First-principles data

compound	symmetry	case	theory	remark	specific surface energy [J/m²]
Ti5Nb3 intermetallic	P4/mmm, no. 123	(1 1 0) surface plane	r²SCAN	-	2.03
manganese nickel arsenide MnNi6As	Fm-3m, no. 225	(1 1 1) surface plane	r²SCAN+rVV10	-	2.06
Ac2Ge2Te	R-3m, no. 166	(10-14) surface plane	r²SCAN+D4	-	0.86
Zr2Al3	Fdd2	(131) surface	r²SCAN	-	1.94
strontium gallium oxide Sr4Ga2O7	P2_1/c, no. 14	(1 0 0) surface plane	r²SCAN	-	0.72
CuGaSiSe4	I-4, no. 82	(1 0 1) surface plane	r²SCAN	may be polar	0.51
MnNi2In4 intermetallic	P4/mmm, no. 123	(0 0 1) surface plane	r²SCAN	-	1.13
bismuth palladium oxide Bi2PdO4	P4/ncc, no. 130	(0 0 1) surface plane	r²SCAN	-	0.50
lanthanum copper oxide La4Cu2O	I4/mmm, no. 139	(1 0 1) surface plane	r²SCAN+rVV10	-	1.02
lithium indium telluride LiInTe2	I-42d, no. 122	(1 0 0) surface plane	r²SCAN+rVV10	perhaps lowered by a distortion	0.52
ordered AgGaTe0.5S1.5	C2, no. 5	(1 1 -1) surface plane	r²SCAN+rVV10	-	0.51
HgZn4S5	R3m	(11-20) surface	r²SCAN+rVV10	-	0.55
vanadium carbide V5C2	C2/c, no. 15	(3 1 -1) surface plane	r²SCAN	-	3.10
Ti3IrO	Cmcm	(001) surface	r²SCAN	-	2.08
indium selenide In4Se	I4/m, no. 87	(1 0 0) surface plane	r²SCAN+rVV10	perhaps lowered by a distortion	0.35
CaCuAl4	Cmcm	(100) surface	r²SCAN+rVV10	-	1.25